[PBEsol ΔSCF on r2SCAN+rVV10 geometries] Ru(0001) with one hcp-bound O atom per four top-layer Ru atoms (2×2 periodicity), surface Ru atom (bonded to H and 9 Ru, and to Al of the adsorbate; 1.2 Å below the adsorbate-free surface's top heavy atom) beside intact adsorbed AlHMe2, 0.99 nm⁻² coverage (remark: its lab check passed, but had no case like this; partly dissociated, with a bond stretched by over 18%; at best metastable, as a reacted form is lower): Ru 3d5/2 binding energy (referenced to the Fermi level, calibrated to one measured line) = 279.67 eV, ruthenium 3d5/2 core-electron binding energy shift (ΔCEBE) from the same level in the substrate = -0.32 eV